First-principles data

Calculations on BaMg12Au6 in R-3m with DFT (r2SCAN) yield a shear modulus μ of 19 GPa and an E-modulus of 49 GPa.

With r2SCAN+rVV10, we obtain for OsSbS in P21/c a shear modulus μ of 110 GPa and an E-modulus of 271 GPa.

Calculations on monoclinic Nb₂Ca₄O₉ in P2₁/c with DFT (r2SCAN) yield a shear modulus μ of 71 GPa and an E-modulus of 181 GPa.

Calculations on orthorhombic TaSr₂Na₃O₆ in Fddd with DFT (r2SCAN) yield a shear modulus μ of 40 GPa and an E-modulus of 101 GPa.